| compound | symmetry | theory | remark | net magnetization [μB/atom] |
|---|---|---|---|---|
| TcRu₃ | P6̄m2 | r²SCAN | - | 0.00 |
| Pa₂GeS | I4₁/amd | r²SCAN | - | 0.00 |
| CaMg7V6O14 | R-3 | r²SCAN+U | - | 0.00 |
| PdTi2O6 | Cmmm | r²SCANh | - | 0.00 |
| SrCaPd₂O₅ | P1̄ | r²SCAN | - | 0.00 |
| KFe₄N₄ | I4/m | r²SCAN | - | 0.00 |
| Ba₂V₃CrAs₄ | P4₂/mcm | r²SCAN | the magnetic order is undecided | 0.00 |
| Ti₃CrC | P4/mmm | r²SCAN | - | 0.00 |
| Al₂Te₂S | Imm2 | r²SCAN+rVV10 | - | 0.00 |
| PbHgO3 | R-3c | r²SCAN | - | 0.00 |
| Rb₁₃Fe₁₇O₃₂ | C2 | r²SCAN+U | - | 0.08 |
| hexagonal YFO | P6₃cm | HSE06 | - | 0.00 |
| Ta₂NiO₄Se₂ | Pmm2 | r²SCAN+rVV10 | - | 0.00 |
| NiSc₃O₆ | P1̄ | HSE06 | the magnetic order is undecided | 0.10 |
| MgCoC | P3 | r²SCAN | the magnetic order is undecided | 0.54 |
| Ir3Pt2P2 | Pmmm | r²SCAN+rVV10 | - | 0.00 |